Computed values

Q: What does DD-PBE0 give for Al2B5N7 in R3m?
A: The computed widest gap near the Fermi level is 4.796 eV and the computed gap between filled and empty levels is 4.796 eV.

Task: estimate the MACE-MPA-0 (machine-learned potential) result for the Ba2Al(10-10) surface in P-62m (7.6 Å thick layer).
Answer: surface energy 0.3 J/m2

Task: estimate the HSE06 result for a Re substitutional on W in WAlO4 in C2/m (1-in-6 replacement).
Answer: lattice constant a 9.099 Å, lattice constant b 5.689 Å, lattice constant c 4.556 Å, mean distance from the doped site to its 6 nearest neighbours 1.964 Å and change in volume per atom -0.223 %

Task: estimate the r2SCAN+D3(BJ)-ATM result for a Ge substitutional on P (next to 1 Al, 2 Ga and 1 In) in InGa4Al3P8 in P-42m (1-in-16 replacement).
Answer: computed widest gap near the Fermi level 1.259 eV and computed gap between filled and empty levels 0.000 eV

Task: estimate the r2SCAN+rVV10 result for the Hf4FeSi(101) surface in P4/mcc (8.2 Å thick layer).
Answer: work function 3.9 eV

Q: What does r2SCAN+SOC give for the (110) surface of Pd4Te in P-421c (15.2 Å film) (remark: doubtful: it includes the strain energy of another functional's geometry)?
A: The surface energy is 0.8 J/m2.

Task: estimate the PET-OMat-S (machine-learned potential) result for a Nb substitutional on Fe (next to 2 Fe and 6 Si) in Fe2Si in P-3m1 (1-in-24 replacement).
Answer: substitution energy 1.5 eV

Q: What does PBEsol give for the neutral Al vacancy (site 2 of 2) in InGaAl2P4 in R3m (supercell of 32 atoms) (remark: doubtful)?
A: The net spin moment of the cell is 1.072 μB.

Q: What does r2SCAN+D4 give for an O substitutional on As (site 1 of 7) in In3Al4As7 in Cm (1-in-21 replacement) (remark: doubtful: the moment doesn't fit the electron count, so bands are partly filled on this k-mesh)?
A: The net spin moment of the cell is 0.875 μB and the largest spin moment on one atom is 0.179 μB.

Q: What does HSEsol give for the B-Ta2O5(001) surface (8.0 Å thick layer) (remark: doubtful: it includes the strain energy of another functional's geometry)?
A: The surface energy is 1.7 J/m2.

Task: estimate the PBEsol result for the SrMg2Ag2Sn2(10-10) surface in R-3m (4.1 Å thick layer).
Answer: work function 3.6 eV

Q: What does TM give for the neutral Ca vacancy in CaMg2LaAg4 in R-3m (relative to the pure elements, supercell of 32 atoms) (remark: doubtful: it includes the strain energy of another functional's geometry)?
A: The defect formation energy is 1.2 eV.

Task: estimate the MACE-MPA-0 (machine-learned potential) result for TiCu7Au2 in C2/m.
Answer: bulk modulus 136 GPa

Task: estimate the HSE06+D3 result for a sheet of SiTe in Cmc21 (3 layers).
Answer: electron affinity 3.8 eV

Task: estimate the r2SCAN result for the Ti3Co2Cu(110) surface in P4/mmm (8.3 Å thick layer) (remark: doubtful).
Answer: density of states within about 0.2 eV of the Fermi level 0.781 states/eV per atom and largest spin moment on one atom 1.279 μB

Task: estimate the r2SCAN result for the neutral O vacancy (next to 2 Al, 1 Ga and 1 Mg) in MgZnGa2Al2O8 in Imm2 (relative to the pure elements, supercell of 28 atoms).
Answer: defect formation energy 6.6 eV

Q: What does HISS give for the Sr2Ni4GeSi(10-10) surface in P-3m1 (3.5 Å thick layer)?
A: The work function is 3.8 eV.

Task: estimate the r2SCAN result for the HfNb2Sb(001) surface in Cmcm (7.1 Å thick layer).
Answer: computed band gap 0.0 eV

Task: estimate the DD-PBE0 result for a H substitutional on O in AgNCO in P2_1/m (1-in-8 replacement).
Answer: computed widest gap near the Fermi level 3.130 eV, computed gap between filled and empty levels 2.378 eV, net spin moment of the cell 1 μB and largest spin moment on one atom 0.314 μB

Q: What does r2SCAN+SOC give for Ta2W in Cmcm (remark: doubtful: it includes the strain energy of another functional's geometry)?
A: The energy of formation is -0.1 eV/atom.

Q: What does MACE-MPA-0 (machine-learned potential) give for the CoNi2Al2(0001) surface in R-3m (9.7 Å thick layer)?
A: The surface energy is 2.2 J/m2.

Q: What does PBEsol give for the neutral Pd vacancy in MoPd4 in I4/m (palladium-rich, 30 atoms/cell)?
A: The defect formation energy is 2.0 eV.

Task: estimate the HISS result for Au5Ag in P4/mmm.
Answer: density of states within about 0.4 eV of the Fermi level 0.228 states/eV per atom

Task: estimate the r2SCAN result for the Y2Rh3Si(10-10) surface in P6_3/mmc (14.2 Å thick layer).
Answer: surface energy 1.7 J/m2

Q: What does LDA give for Ta2NbMo9 in Immm (remark: doubtful: it includes the strain energy of another functional's geometry)?
A: The energy of mixing from NbMo3 and TaMo3 in the Fm-3m structure is -0.258 meV/atom.

Q: What does r2SCAN give for the (001) surface of Y3AlSe2 in Immm (19.0 Å film)?
A: The density of states within about 0.2 eV of the Fermi level is 0.233 states/eV per atom.

Task: estimate the vdW-DF2 result for a neutral Se antisite on the Br site (site 1 of 2) in Tl2SeBr6 in I4/m (supercell of 36 atoms).
Answer: net spin moment of the cell 1.002 μB and largest spin moment on one atom 0.393 μB

Task: estimate the r2SCAN result for the Mo2GaC MAX phase(10-10) surface in P6_3/mmc (5.3 Å thick layer).
Answer: surface energy 2.5 J/m2

Task: estimate the r2SCAN result for the Ag2HgSiSe4(100) surface in I-42m (11.7 Å thick layer).
Answer: computed smallest direct gap 1.246 eV

Task: estimate the r2SCAN+SOC result for a Sn substitutional on Ga in Sc3GaO in P6_3/mmc (1-in-6 replacement).
Answer: substitution energy -0.3 eV

Q: What does vdW-DF2 give for a neutral Rh-on-Zn antisite in La6RhZn2 in P-62m (27-atom cell)?
A: The density of states within about 0.4 eV of the Fermi level is 1.258 states/eV per atom.

Q: What does HSE06 give for a Sb substitutional on Sn (next to 1 Ge and 3 Sn) in Sn3Ge7Si2 in P3m1 (1-in-9 replacement)?
A: The density of states within about 0.4 eV of the Fermi level is 0.182 states/eV per atom.